a-InGaZnO4 model prepared by cooling at 270 K/ps, In atom (neighbours O at 2.07, 2.15, 2.15, 2.20, 2.23 and 2.31 Å; nearest metal Ga at 2.99 Å; 4.33 Å from the defect) at interstitial H (charge 0; as H on metal; nearest metals Zn at 1.7 Å, Zn at 1.9 Å, In at 2.7 Å, Ga at 2.9 Å and Ga at 3.1 Å) / DFT (r2SCAN) (remark: a learned potential made the glass; the structure isn't a minimum in HSE06; this method's Ga and In couplings were 30 to 70% too small in two measured radicals; the isotropic part lacks core polarization; this form is never the stable one in HSE06) / ¹¹⁵In Fermi contact hyperfine coupling: -23.7 MHz / principal hyperfine parameter A_ii of ¹¹⁵In (smallest in magnitude): -20.4 MHz / ¹¹⁵In A-tensor principal value (middle by absolute value): -25.1 MHz / ¹¹⁵In HFCC (largest-magnitude principal component): -25.6 MHz
reaction Si(OCH3)4(g) + SiH4(g) → CH3OSi(OCH3)(SiH3)OCH3(g) + CH3OH(g) / transition-state theory with Eckart tunneling on PBE0-D3(BJ)//ωB97X-D3(BJ) (remark: not checked against measurements) / log₁₀[k_∞(100 °C)/(cm³ molec⁻¹ s⁻¹)]: -46.8 / log₁₀[k_∞(200 °C)/(cm³ molec⁻¹ s⁻¹)]: -39.6 / log₁₀[k_∞(300 °C)/(cm³ molec⁻¹ s⁻¹)]: -34.9 / log₁₀[k_∞(400 °C)/(cm³ molec⁻¹ s⁻¹)]: -31.5
(110)-oriented SrTiO3/BaZrO3 perovskite superlattice, 1 and 1 cation planes in turn, stress-free, space group Fmm2 / DFT-PBEsol (remark: not checked against measurements) / lowest Γ-point optical phonon frequency (40-atom cell, no LO-TO splitting): 37 cm⁻¹ / maximum optical phonon frequency at Γ (40-atom cell, LO–TO splitting neglected): 801 cm⁻¹
gas-phase protolysis Cu(Me-amd) + CH3OH → Cu(CH3O) + HMe-amd, HMe-amd: N,N'-dimethylacetamidine, Me-amd: N,N'-dimethylacetamidinate / collision-limit rate theory on r2SCAN-D4//ωB97X-D3(BJ) (remark: the same calculation in ωB97M-V missed its lab check on rates; no saddle was found, and the real rate may be far lower; the pair may be trapped as a complex) / upper-bound log₁₀[k_∞(100 °C)/(cm³ molec⁻¹ s⁻¹)]: -15.4 / upper-bound log₁₀[k_∞(200 °C)/(cm³ molec⁻¹ s⁻¹)]: -13.9 / upper-bound log₁₀[k_∞(300 °C)/(cm³ molec⁻¹ s⁻¹)]: -12.9 / upper-bound log₁₀[k_∞(400 °C)/(cm³ molec⁻¹ s⁻¹)]: -12.2
Si0.5Ge0.5(100) slab with one Si-bound OH and one Ge-bound H per dimer, alternating between the two sides of the row, surface Ge atom (bonded to H, 2 Si and Ge; 1.6 Å below the surface's top heavy atom; one of 2 alike) / PBEsol ΔSCF on r2SCAN+rVV10 geometries (remark: one random arrangement of the alloy; a 3p hole stands in for the 3d one) / Ge 3d5/2 CEBE (vs. vacuum, calibrated to one measured line): 33.52 eV / XPS chemical shift of Ge 3d5/2 from the substrate component: 0.15 eV
EtCOOH adsorbed on bare CoSi2(111), ending in a Si-Co-Si trilayer, coverage 0.91 per nm², reacted: split into C3H5O (on Co and Si) and OH (on Si), 1 C-O bond opened / rev-vdW-DF2 (remark: not checked against measurements; other products may be lower) / reactive adsorption energy relative to the gas-phase molecule (negative = exothermic): -1.59 eV
the gas-phase dissociation BH2(NH3) → BH(NH3) + H / PBE0-D3(BJ)//ωB97X-D3(BJ) (remark: not checked against measurements; a ground state's spin is unsure) / bond dissociation energy at 0 K: 4.31 eV
an isolated pair of neutral Ar and Kr atoms, lowest electronic state found, relative to the separate atoms / scalar-relativistic PBE0 (remark: the same calculation in r2SCAN missed its lab check on noble gases' repulsion below 80 eV) / pair interaction energy at an interatomic distance of 3 Å: 0.193 eV / pair interaction energy at an interatomic distance of 3.25 Å: 0.070 eV / pair interaction energy at an interatomic distance of 3.5 Å: 0.021 eV
SiC (space group P63mc), As_C at a triple Shockley stacking fault (3SSF) of type (5,3) on (0001), 4H, Zhdanov sequence running toward the Si face, q = +1, with respect to the same defect at the bulk cubic site on the polar fault's low-energy side / r2SCAN (VASP) (remark: not checked against measurements; uncertain by about 0.01 eV from the potential step across the fault) / site energy at 0.9 Å from the fault center toward the cation face (cubic stacking): 0.235 eV / segregation energy E_seg (negative if favorable) in locally cubic stacking, 1.6 Å from the fault center on the anion-face side: 0.173 eV / site energy ΔE in a hexagonal (h) stacking environment, 3.5 Å from the centre of the planar defect towards the cation-terminated face: 0.194 eV / segregation energy E_seg (negative if favorable) in locally cubic stacking, 4.1 Å from the fault center on the anion-face side: 0.109 eV / relative defect energy ΔE at a hexagonal (h) site 14.2 Å from the fault mid-plane towards the anion-polar face: 0.000 eV
amorphous In-Zn oxide (In:Zn = 1:1), Zn atom (bonded to 5 O; 3.86 Å from the defect) at an O vacancy (charge 0; the missing O was bonded to 1 In and 3 Zn; nearest metals In at 1.5 Å, Zn at 1.7 Å, Zn at 2.4 Å, Zn at 2.4 Å and In at 3.4 Å) / LAK on r2SCAN geometries (remark: such values missed their lab check; a learned potential made the glass) / C_Q(⁶⁷Zn): 21.5 MHz
Cl in place of Ru at the RuAl(110) / TiN(111) (Ti-terminated) coincidence interface, one solute atom per 1.64 nm², with TiN strained 1.7% and -1.2% to fit a 13:21 surface-cell match at 11.3° rotation / DFT-PBEsol (remark: the same calculation in r2SCAN missed its lab check; an idealized interface, with no sites tried inside the TiN; the conductor would break within itself first) / Rice-Wang embrittlement energy per solute atom, signed negative for embrittlers and positive for cohesion enhancers, solute ending up on the RuAl fracture surface: -2.95 eV
Al2O3 on GaN(0001), O atom (bonded to 4 Al at 1.79 to 2.09 Å; 4.9 Å into the amorphous Al2O3 from the interface at the Ga face (0001) of GaN) in a stack / HSE06 ΔSCF (remark: atoms' shifts narrowly missed their lab check; one small model of the interface; the glass has partly ordered) / core-level shift (CLS) of O 1s from its mean binding energy at interior sites of the amorphous Al2O3: 0.25 eV
wurtzite GaN (space group P63mc), substitutional Si impurity at the N site (SiN), charge 0, spin 1/2, about C1 symmetry, nucleus: Ga with 3 N at 1.91 to 1.93 Å and 1 Si at 2.31 Å, 2.31 Å from the atom with the most spin / r2SCAN on HSE06 geometries / ⁶⁹Ga quadrupole coupling constant: 27.8 MHz / local spin population from Voronoi analysis: 0.145 electrons
BF3 adsorption complex on clean Ir(111), non-dissociative adsorption, θ = 0.98 nm⁻² / r2SCAN+rVV10 / E_def(surface): 0.00 eV / adsorbate distortion energy: 0.01 eV / adsorbate-slab interaction energy, excluding deformation energies: -0.34 eV / non-local dispersion part of the adsorption energy: -0.21 eV / adsorption ΔZPE: 0.01 eV / highest harmonic wavenumber of the adsorbate: 1428 cm⁻¹
hydrogen-passivated silicon (001) 2×1 surface at −1.5% strain parallel to the surface, neutral As atom on Si's site, surface supercell of 2.29 nm² / r2SCAN+rVV10 / mean bond length ⟨d(As–host)⟩ for As at a site in the 6th atomic layer: 2.41 angstrom / mean length of the As atom's bonds to the host (in the ninth atomic layer): 2.41 Å / mean length of the As atom's bonds to the host (in the top atomic layer, without that site's H): 2.42 Å
gadolinium-doped HfO2, monoclinic P21/c polymorph, 12.5% cation-site substitution, 3.12% of O sites vacant as compensation, film constrained in plane to the (001) net of the polar phase, biaxially strained by +2%, own lowest-energy orientation, alloy modeled by one Hf28Gd4O62 SQS / DFT (LDA) (remark: not checked against measurements) / minimum pseudocubic lattice parameter: 5.116 angstrom / second-longest pseudocubic lattice parameter: 5.124 angstrom / largest of the three pseudocubic cell lengths: 5.302 angstrom